## HgCd₃S₃Se (R3m)
B3LYP results
calculated lowest direct band-gap energy E_dir: 1.308 eV
arithmetic mean of the Voigt and Reuss shear moduli: 18.37 GPa
polycrystalline Young's modulus (Hill): 49.14 GPa
C11: 80.41 GPa
C12: 37.92 GPa
C13: 32.72 GPa

## MgCd₃S₃Se (P3m1), under an applied pressure of 4 GPa
HSE06 hybrid DFT results
calculated E_g: 2.13 eV

## In₆P₃AsSb₂ (P3m1), ε_[1-100] = -1%, uniaxial
HISS results
calculated lowest direct band-gap energy E_dir: 0.321 eV

## YAgGe₂S₄ (P2/m)
PET-OMat-S (machine-learned potential) results
lowest Γ-point phonon frequency excluding acoustic modes (imaginary reported as negative): -57.34 cm^-1

## Hf₄Ta₄Se₃S (I4mm)
r2SCAN+D3(BJ) results
density: 12.27 g cm⁻³
nearest-neighbor distance averaged over all atoms: 2.693 angstrom
a: 4.906 angstrom
mean first-shell distance at the Hf site: 2.963 angstrom

## Mg2AuCu3 (R-3m)
r2SCAN meta-GGA results
room-temperature resistivity: 9.5 μΩ-cm

## Mn₂P (I4/mcm)
DFT-LDA results
density of electronic states g(E) within roughly 0.2 eV on either side of the Fermi level: 1.162 states/eV per atom

## Ru₅Pt₃ (P-6m2)
GGA-PBEsol results
average volume per atom: 14.0 Å^3/atom

## BaAu₂HfSe₃S (P1)
HSE06 hybrid DFT results
calculated E_g: 1.61 eV

## Zn₄GeSe₅ (I4)
HSE06 hybrid DFT results
calculated E_g: 1.40 eV

## RhPt₅ (C2/m)
SevenNet-0 (machine-learned potential) results
average volume per atom: 15.5 Å^3/atom

## AgHg2InSe4 (I-42m), -3% biaxial strain in the (001) plane, other dimensions held
GGA-PBEsol results
remark: without LO-TO splitting
top zone-centre optical mode: 220 cm^-1